Simulation summary

| Compound | Space group | System | Theory | He-induced change in net cell magnetic moment (one atom added) [Bohr magnetons] |
|---|---|---|---|---|
| hexagonal Hf2Ru12P7 | No. 174 | He in an interstitial position (He_{i}) | r²SCAN | 0.00 |
| orthorhombic NiRu5 | No. 38 | He in an interstitial position (He_{i}) | r²SCAN | 0.00 |
| orthorhombic TiP2 | No. 62 | He in an interstitial position (He_{i}) | r²SCAN | 0.00 |